Calculated properties

We ran HISS on nitrogen at the oxygen position complexed with the lithium interstitial in low quartz (SiO<sub>2</sub>) (total spin moment of 1 μB in the -1 charge state and 0 μB in the -2 charge state, with a metastable structure in the -1 charge state) (remark: one charge is never the lowest (negative U); the pair isn't bound at some charges; one vibration describes it poorly; such values missed their lab check) and found that its Huang Rhys factor (charge -1, from the geometry of charge -2) is 36, its effective phonon energy (charge -1, along the -1/-2 configuration coordinate) is 61 meV, its Huang Rhys factor (charge -2, from the geometry of charge -1) is 66, its effective phonon energy (charge -2, along the -1/-2 configuration coordinate) is 37 meV and its emission width at 0 K (hole capture at charge -2) is 0.61 eV.
When carbon at the nitrogen position complexed with the hydrogen interstitial in β-Si<sub>3</sub>N<sub>4</sub> (N site with Si coordination number 3 and average bond distance 1.74 Å, supercell moment 1 μB for charge -1, 0 μB for charge -2, metastable atomic arrangement for charge -1) is calculated with HSE06 (remark: one charge is never the lowest (negative U); the pair isn't bound at some charges; one vibration describes it poorly; such values missed their lab check), the Huang Rhys factor (charge -1, from the geometry of charge -2) is 8.5, the effective phonon energy (charge -1, along the -1/-2 configuration coordinate) is 191 meV, the Huang Rhys factor (charge -2, from the geometry of charge -1) is 21, the effective phonon energy (charge -2, along the -1/-2 configuration coordinate) is 152 meV and the emission width at 0 K (hole capture at charge -2) is 0.56 eV.
When sulfur at the oxygen position complexed with a gallium vacancy in beta-Ga<sub>2</sub>O<sub>3</sub> (#12) (Ga site with 4 O neighbours at a mean 1.84 Å and O site with 3 Ga neighbours at a mean 1.91 Å, magnetic moment 0 μ_B at q = -1 and 1 μ_B at q = -2, metastable configuration at q = -1) is calculated with r2SCAN (remark: the same atoms are lower as another defect; a lower electronic state was found; one charge is never the lowest (negative U); one vibration describes it poorly; from an extrapolated curve; such values missed their lab check), the Huang Rhys factor (charge -2, from the geometry of charge -1) is 74.
When the hydrogen interstitial in sphalerite (ZnS) (M<sub>tot</sub> = 0 μ_B at q = +1, M<sub>tot</sub> = 1 μ_B at q = 0) is calculated with DD-r2SCAN (remark: a lower electronic state was found; one charge is never the lowest (negative U); one vibration describes it poorly; from an extrapolated curve; such values missed their lab check), the Huang Rhys factor (charge 0, from the geometry of charge +1) is 56.
We ran HISS on tungsten at the hafnium position complexed with a hafnium vacancy in monoclinic HfO<sub>2</sub> (#14) (M<sub>tot</sub> = 0 μ_B at q = 0, M<sub>tot</sub> = 1 μ_B at q = -1) (remark: one charge is never the lowest (negative U); one vibration describes it poorly; from an extrapolated curve; such values missed their lab check) and found that its Huang Rhys factor (charge 0, from the geometry of charge -1) is 53.
We ran HSE06 on antisite gallium on the zinc sublattice complexed with interstitial oxygen in InGaZnO<sub>4</sub> (#10) (no cation disorder, net spin moment 0 μB in charge state +1 and 1 μB in charge state 0, charge state +1 being a metastable configuration) (remark: a lower electronic state was found; one charge is never the lowest (negative U); the pair isn't bound at some charges; one vibration describes it poorly; such values missed their lab check) and found that its Huang Rhys factor (charge +1, from the geometry of charge 0) is 78, its effective phonon energy (charge +1, along the +1/0 configuration coordinate) is 34 meV and its effective phonon energy (charge 0, along the +1/0 configuration coordinate) is 32 meV.
We ran HSE06 on a boron vacancy in hexagonal BN (total spin moment of 1 μB in the -2 charge state and 0 μB in the -3 charge state, with a metastable structure in the -2 charge state) (remark: an unsure charge correction; one vibration describes it poorly; such values missed their lab check) and found that its Huang Rhys factor (charge -2, from the geometry of charge -3) is 40, its effective phonon energy (charge -2, along the -2/-3 configuration coordinate) is 31 meV, its Huang Rhys factor (charge -3, from the geometry of charge -2) is 7.9, its effective phonon energy (charge -3, along the -2/-3 configuration coordinate) is 72 meV and its emission width at 0 K (electron capture at charge -2) is 0.36 eV.
We ran HISS on antisite silicon on the carbon sublattice complexed with a carbon vacancy in 4H-SiC (C(k) and C(k) sites, total magnetization 1 μ_B (q = -1) and 0 μ_B (q = -2)) (remark: the same atoms are lower as another defect; it has rearranged away from the named sites; one vibration describes it poorly; such values missed their lab check) and found that its Huang Rhys factor (charge -1, from the geometry of charge -2) is 13, its effective phonon energy (charge -1, along the -1/-2 configuration coordinate) is 41 meV, its Huang Rhys factor (charge -2, from the geometry of charge -1) is 28 and its effective phonon energy (charge -2, along the -1/-2 configuration coordinate) is 33 meV.
We ran HSE06 on indium at the zinc position complexed with an oxygen vacancy in ZnO (total spin moment of 0 μB in the +3 charge state and 1 μB in the +2 charge state, with a metastable structure in the +3 charge state) (remark: one charge is never the lowest (negative U); the pair isn't bound at some charges; one vibration describes it poorly; such values missed their lab check) and found that its Huang Rhys factor (charge +3, from the geometry of charge +2) is 83, its effective phonon energy (charge +3, along the +3/+2 configuration coordinate) is 10 meV, its Huang Rhys factor (charge +2, from the geometry of charge +3) is 79, its effective phonon energy (charge +2, along the +3/+2 configuration coordinate) is 15 meV and its emission width at 0 K (electron capture at charge +3) is 0.35 eV.